At the ωB97M-V//ωB97X-D3(BJ) level, the gas-phase dissociation SiMe2(NH2)⁻ → SiMe2⁻ + NH2 (remark: not checked against measurements) shows a D(0 K) of 3.83 eV.
According to ωB97M-V//ωB97X-D3(BJ), the gas-phase dissociation RuCpMe(CO)2⁻ → RuCp(CO)2⁻ + CH3 (remark: not checked against measurements) has a D(0 K) of 0.67 eV.
According to ωB97M-V//ωB97X-D3(BJ), the dissociation of HfOCl₂⁻ into HfOCl⁻ and Cl in the gas phase (remark: not checked against measurements) has a D(0 K) of 5.12 eV.
At the ωB97M-V//ωB97X-D3(BJ) level, the gas-phase dissociation SeOBr2⁻ → SeBr2⁻ + O (remark: not checked against measurements) shows a D(0 K) of 3.91 eV.
At the ωB97M-V//ωB97X-D3(BJ) level, gas-phase bond cleavage in SiFBr₂I⁻ yielding SiFBrI + Br⁻ (remark: not checked against measurements) shows a D(0 K) of 1.93 eV.
According to ωB97M-V//ωB97X-D3(BJ), gas-phase bond cleavage in AlF₂⁻ yielding AlF + F⁻ (remark: not checked against measurements) has a D(0 K) of 3.05 eV.
According to ωB97M-V//ωB97X-D3(BJ), the dissociation of MnI₃⁻ into MnI₂⁻ and I in the gas phase (remark: not checked against measurements) has a D(0 K) of 3.48 eV.
According to ωB97M-V//ωB97X-D3(BJ), the gas-phase dissociation SiMe⁻ → Si + CH3⁻ (remark: not checked against measurements) has a D(0 K) of 3.68 eV.
At the ωB97M-V//ωB97X-D3(BJ) level, the gas-phase dissociation SbCl2(NMe2)⁺ → SbCl(NMe2)⁺ + Cl (remark: not checked against measurements) shows a D(0 K) of 2.23 eV.
According to ωB97M-V//ωB97X-D3(BJ), loss of neutral OH from WO(OH)⁻ to form WO⁻ in the gas phase (remark: not checked against measurements; a ground state's spin is unsure) has a D(0 K) of 5.32 eV.
According to ωB97M-V//ωB97X-D3(BJ), the gas-phase dissociation SiF2(NEtMe)⁻ → SiF(NEtMe) + F⁻ (remark: not checked against measurements) has a D(0 K) of 2.88 eV.
According to ωB97M-V//ωB97X-D3(BJ), the gas-phase dissociation Si(CH2Ph)(OMe)3⁺ → Si(CH2Ph)(OMe)2⁺ + OCH3 (remark: not checked against measurements) has a D(0 K) of 2.98 eV.
At the ωB97M-V//ωB97X-D3(BJ) level, the gas-phase dissociation GaMe(OMe)2⁻ → GaMe(OMe)⁻ + OCH3 (remark: not checked against measurements) shows a D(0 K) of 2.61 eV.
At the ωB97M-V//ωB97X-D3(BJ) level, the gas-phase dissociation Si(vinyl)F⁺ → SiF + C2H3⁺ (remark: not checked against measurements) shows a D(0 K) of 3.43 eV.
At the ωB97M-V//ωB97X-D3(BJ) level, the gas-phase dissociation AlCl(NMe2)2⁻ → AlCl(NMe2)⁻ + NMe2 (remark: not checked against measurements) shows a D(0 K) of 2.23 eV.
According to ωB97M-V//ωB97X-D3(BJ), the gas-phase dissociation Nb(NtBu)Cl2⁺ → NbCl2⁺ + NtBu (remark: not checked against measurements) has a D(0 K) of 5.63 eV.
At the ωB97M-V//ωB97X-D3(BJ) level, the gas-phase dissociation n-C4H10⁺ → nPr + CH3⁺ (parent molecule: butane) (remark: not checked against measurements) shows a D(0 K) of 3.37 eV.
At the ωB97M-V//ωB97X-D3(BJ) level, the dissociation of NiF₃⁻ into NiF₂⁻ and F in the gas phase (remark: not checked against measurements) shows a D(0 K) of 4.42 eV.
According to ωB97M-V//ωB97X-D3(BJ), the gas-phase dissociation Rh(Me-amd)(cod)⁺ → Rh(Me-amd)⁺ + cod (Me-amd: N,N'-dimethylacetamidinato, cod: 1,5-cyclooctadiene) (remark: not checked against measurements) has a D(0 K) of 3.42 eV.
According to ωB97M-V//ωB97X-D3(BJ), the gas-phase dissociation AlH2(NMe3)⁺ → AlH(NMe3)⁺ + H (remark: not checked against measurements) has a D(0 K) of 3.59 eV.
At the ωB97M-V//ωB97X-D3(BJ) level, the gas-phase dissociation MgCl(SH)⁻ → Mg(SH)⁻ + Cl (remark: not checked against measurements) shows a D(0 K) of 4.24 eV.
At the ωB97M-V//ωB97X-D3(BJ) level, the gas-phase dissociation SiH(NsBu2)⁻ → SiH + NsBu2⁻ (remark: not checked against measurements; more diffuse functions might bind the anion more) shows a D(0 K) of 3.24 eV.
At the ωB97M-V//ωB97X-D3(BJ) level, the gas-phase dissociation SiMeI⁻ → SiMe⁻ + I (remark: not checked against measurements) shows a D(0 K) of 3.46 eV.
According to ωB97M-V//ωB97X-D3(BJ), Cl-atom loss from the weakly bound gas-phase complex CHFClBr⁻ to give CHFBr⁻ (remark: not checked against measurements) has a D(0 K) of 3.11 eV.
At the ωB97M-V//ωB97X-D3(BJ) level, Pt(CO)₃(PH₃)⁺ → Pt(CO)₃⁺ + PH₃ (gas phase) (remark: not checked against measurements) shows a D(0 K) of 1.37 eV.
According to ωB97M-V//ωB97X-D3(BJ), the gas-phase dissociation AlMe(NEt2)⁻ → AlMe + NEt2⁻ (remark: not checked against measurements) has a D(0 K) of 2.61 eV.
According to ωB97M-V//ωB97X-D3(BJ), the gas-phase dissociation YF3⁺ → YF2⁺ + F (remark: not checked against measurements) has a D(0 K) of 0.80 eV.
According to ωB97M-V//ωB97X-D3(BJ), the gas-phase dissociation Mo(NtBu)2Br⁺ → Mo(NtBu)Br + NtBu⁺ (rearranged) (remark: not checked against measurements) has a D(0 K) of 2.98 eV.
At the ωB97M-V//ωB97X-D3(BJ) level, the gas-phase dissociation Hdmae⁺ → NMe2⁺ + CH2CH2OH (parent molecule: 2-dimethylaminoethanol) (remark: not checked against measurements; a ground state's spin is unsure; the ion is taken intact, though it has a lower isomer) shows a D(0 K) of 4.62 eV.
At the ωB97M-V//ωB97X-D3(BJ) level, the gas-phase dissociation SiH2(NHMe2)⁺ → SiH2 + HNMe2⁺ (remark: not checked against measurements) shows a D(0 K) of 2.78 eV.
According to ωB97M-V//ωB97X-D3(BJ), the gas-phase dissociation SiCl3(NMe2)⁺ → SiCl2(NMe2)⁺ + Cl (remark: not checked against measurements) has a D(0 K) of 2.80 eV.
According to ωB97M-V//ωB97X-D3(BJ), the gas-phase dissociation CoCp(C2H4)2⁺ → Co(C2H4)2⁺ + Cp (remark: not checked against measurements; the double hybrid and the other functionals disagree) has a D(0 K) of 2.31 eV.